Simulation summary

| Crystal | Symmetry | System | Method | Remark | Result |
|---|---|---|---|---|---|
| Ru(0001), with a full layer of H in fcc hollows | - | reaction HfCp(NMe2)3 → Hf(NMe2)3* + C5H5* (HfCp(NMe2)3 = (cyclopentadienyl)tris(dimethylamido)hafnium), 1.01 nm² cell | r2SCAN+rVV10 | crowded by its periodic images | Bader partial charge on the reacting Ru atom in the transition-state structure 0.26 e; Bader partial charge on the reacting Hf atom in the transition-state structure 2.35 e |
| substitutional fluorine impurity (F_O) in amorphous In-Ga-Zn-O of composition In:Ga:Zn = 3:2:1 | - | at an O site originally bonded to Ga at 1.88 Å, Zn at 1.98 Å, In at 2.36 Å, In at 2.58 Å, Fermi level at the conduction band minimum, against ½F2 and ½O2 | DD-PBE0 | a learned potential made the glass; not checked against measurements; one site in one model | energy required to form the defect in charge state +1 -0.47 eV |
| reaction Ru(C6H6)(chd)(g) + AlCl3(g) + 1/2 H2(g) → RuAl(s) + 2 C6H6(g) + 3 HCl(g) | - | chd: 1,3-cyclohexadiene | r2SCAN+rVV10//rev-vdW-DF2 | this method missed its lab check, putting depositions too far uphill | electronic contribution to the reaction energy 0.84 eV; reaction free energy at 200 °C with each gas at 1 bar -0.99 eV; reaction free energy at 300 °C with each gas at 1 bar -1.33 eV; reaction free energy at 400 °C with each gas at 1 bar -1.67 eV |
| gas-phase reaction Sn(NEtMe)2 → Sn(NHMe)(NEtMe) + C2H4 | - | - | ωB97M(2)//PBE0-D3(BJ) | not checked against measurements | ΔH‡_298K for a single step 267.3 kJ mol⁻¹ |
| monoclinic HfO2 | P21/c | Mo on Hf's site, net spin 0 μB at charge +2 and 1 μB at charge +1 | HSE06 | the host also self-traps holes; such values missed their lab check | spectral width of the emission at T = 0 K (h⁺ capture, initial q = +1) 0.50 eV |
| freestanding (111)-oriented ZrO2 thin film 5 cation layers thick, cut from the ferroelectric orthorhombic Pca2_1 phase | - | polar axis c, with 1 NH3 taken up on each face per 46 Å² cell | r2SCAN+rVV10 | not checked against measurements | interlayer spacing between cation layers 1 and 2 (numbered from the positively polarized surface) 2.926 Å; interlayer spacing between cation layers 2 and 3 (numbered from the positively polarized surface) 2.988 Å; interlayer spacing between cation layers 3 and 4 (numbered from the positively polarized surface) 2.988 Å; interlayer spacing between cation layers 4 and 5 (numbered from the positively polarized surface) 2.974 Å |
| amorphous oxide of In and Zn in the atomic ratio 2:1 | - | In atom (bonded to 5 O; 3.50 Å from the defect) at an O vacancy (charge +2; the missing O was bonded to 3 In; nearest metals In at 2.1 Å, In at 2.6 Å, In at 3.4 Å, In at 3.5 Å and In at 3.5 Å) | LAK on r2SCAN geometries | such values missed their lab check, which had only other elements; a learned potential made the glass | C_Q(¹¹⁵In) -204 MHz |
| gas-phase dissociation GeH3(tBu) → GeH2(tBu) + H | - | - | r2SCAN-D4//ωB97X-D3(BJ) | not checked against measurements | ΔE_diss(0 K) 3.46 eV |